First-principles data

a (10-10)-oriented Sc2VN3 surface in P-3m1 (13.3 Å slab) was studied in PBEsol, where its D(E) averaged from about 0.2 eV below to about 0.2 eV above EF equals 0.404 states/eV per atom. Within PBEsol, a (001) slab of NiSi (nickel monosilicide) (ca. 11 Å thick) is found to have a D(E) averaged from about 0.2 eV below to about 0.2 eV above EF of 0.402 states/eV per atom.